Compound; Case; Functional; Remark; Lower limit of log10 of the uptake-rate ratio Cu(111)/SiO2 at 150 °C; Lower limit of log10 of the uptake-rate ratio Cu(111)/SiO2 at 250 °C; Lower limit of log10 of the uptake-rate ratio Cu(111)/SiO2 at 350 °C; Upper limit of log10 of the uptake rate on Cu(111) over that on SiO2 at 150 °C; Upper limit of log10 of the uptake rate on Cu(111) over that on SiO2 at 250 °C; Upper limit of log10 of the uptake rate on Cu(111) over that on SiO2 at 350 °C
bare Cu(111) as against amorphous SiO2 with 4.1 × 10¹⁴ OH/cm²; "initial uptake of methoxo(methyl)bis(methylcyclopentadienyl)hafnium after the inhibitor bis(dimethylamino)dimethylsilane (100 Pa; a layer with a one-molecule gap in each cell wherever it stays), precursor partial pressure 10 Pa"; transition-state theory on r2SCAN+rVV10 (no better than guessing on published processes); "this method missed its lab check on sticking probabilities; first steps on ideal surfaces, not a film's selectivity; one patch of a glass that a learned potential made; the limits are for a further step that takes 1 s or no time; the reference surface relaxed to a lower form; the slab has a lower form; this approach missed its lab check on selectivity; uptake on Cu(111) may be too high; uptake on SiO2 may be too high"; 1.0; 0.6; 0.6; 6.2; 5.6; 4.8